## Pca21-phase HfO2 with aluminum on 6.25% of its cation sites, 1.56% of its O sites vacant to compensate and a further 3.12% vacant without compensation, 0 GPa, Hf30Al2O61 quasirandom supercell, single configuration
LDA results
remark: not checked against measurements
Hill bulk modulus: 226 GPa
Hill shear modulus: 104 GPa

## tetragonal (P42/nmc) HfO2 with Be on 9.38% of the cation sites and compensating vacancies on 4.69% of the O sites, stress-free, one quasi-random Hf29Be3O61 cell
r2SCAN+rVV10 results
remark: not checked against measurements; the tetragonal cell is distorted, and is tetragonal only on average
Hill bulk modulus: 190 GPa
Hill shear modulus: 63 GPa